Calculated properties

At the HSE06 on r2SCAN geometries level, an O atom (neighbours Ga at 1.84 Å (which has 4 O), Zn at 2.06 Å (5 O), In at 2.10 Å (5 O); 3.33 Å from the defect) at an O vacancy (charge +1; the missing O was bonded to 3 In and 1 Zn; nearest metals Zn at 1.8 Å, In at 2.2 Å, In at 2.4 Å, In at 2.5 Å and Zn at 3.0 Å) in am-InGaZnO4 (remark: not checked against measurements; a learned potential made the glass; this form is never the stable one in HSE06) shows an isotropic ¹⁷O hyperfine constant a_iso of -34.1 MHz, a smallest-magnitude principal value of the ¹⁷O hyperfine tensor of -24.1 MHz, an oxygen-17 principal hyperfine parameter A of intermediate magnitude of -24.3 MHz and a largest-magnitude ¹⁷O A-tensor principal component of -53.8 MHz.